Si₂CN₄ [Aea2, No. 41], B dopant on a Si site by r²SCAN with HSE06 band edges + a polaron self-interaction correction (remark: such peaks were too low in GaN; this method missed its lab check on levels) -> vertical emission energy for radiative electron capture by the 0 state 3.20 eV
dissociative electron attachment to gas-phase SeOCl₂ yielding Cl⁻ and SeOCl by ωB97M-V//ωB97X-D3(BJ) (remark: not checked against measurements) -> thermochemical threshold at 0 K -1.44 eV
cubic GaN (110) slab model (rock salt, Fm-3m, 3 cation layers, no substrate), unpassivated by r²SCAN+rVV10 (remark: not checked against measurements) -> energy of the crystal that it was cut from relative to the bulk wurtzite (P63mc) phase 867.8 meV per cation
amorphous In-Ga mixed oxide with a molar In-to-Ga ratio of 1:2, O atom (bonded to 3 Ga; to 1 In and 2 Ga without the defect; 3.06 Å from the defect) at an O vacancy (charge 0; the missing O was bonded to 1 In and 2 Ga; nearest metals Ga at 1.6 Å, Ga at 1.8 Å, In at 2.2 Å, Ga at 3.2 Å and Ga at 3.5 Å) by r2SCAN meta-GGA (remark: not checked against measurements; a learned potential made the glass; with the core hole its sign may differ) -> initial-state oxygen 1s core-electron binding energy minus its mean value in the film without defects 0.14 eV, O 1s BE shift (initial state only, same atom, defective minus pristine) -0.18 eV
TiNCl₂* on N/Ti-terminated TiN(100) by rev-vdW-DF2 (remark: this method missed its lab check) -> ΔE_form (ref. Ti(s), HCl(g), NH₃(g), H₂(g)) -4.60 eV
zinc-blende SiGe, complex formed by a H interstitial defect and a P dopant on a Si site, an ordered alloy, charge 0, C3v symmetry, local vibrational mode: the 2nd highest of 2, a bend or wag of H across its bond to P, 2-fold degenerate by r2SCAN meta-GGA (remark: may depend on the cell's size and k-points) -> H→D isotope shift of the defect's harmonic vibrational frequency -255.2 cm⁻¹, H/D wavenumber ratio in the harmonic approximation on deuteration of the defect 1.398
gas-phase reaction InMe3(CO) → InMe3 + CO by PBE0-D3(BJ) -> d(In-C) to the leaving ligand in the reactant 2.736 angstrom, total WMBO to the leaving ligand 0.29, compliance-based force constant of the bond that breaks 13 N/m, Σq_Bader over the atoms of the leaving ligand, reactant state 0.02 e, vertical electronic dissociation energy (unrelaxed fragments) 23 kJ/mol
pair of neutral C and Br atoms in vacuum, lowest state found, E(AB) − E(A) − E(B) by scalar-relativistic r²SCAN (remark: not checked against measurements) -> V(r = 0.9 Å) 63.24 eV, V(r = 1 Å) 37.02 eV, V(r = 1.1 Å) 20.45 eV, V(r = 1.2 Å) 10.19 eV, V(r = 1.3 Å) 3.957 eV, V(r = 1.4 Å) 0.255 eV